First-principles data

Fe3Ge (Pm-3m), Ni substituting for Fe, 1 in 24 by optPBE-vdW → electronic density of states near the Fermi level (within about 0.4 eV) 0.914 states/eV per atom, spin polarization near EF -47.27 %, total spin magnetic moment of the cell 48.9 μ_B, largest single-site spin moment (m_max) 2.220 μ_B
orthorhombic LaIr₂SnSb (lanthanum iridium tin antimonide) (Cmme), Ge replacing Sn, site fraction 1/6 by PBEsol → electronic density of states near the Fermi level (within about 0.4 eV) 0.609 states/eV per atom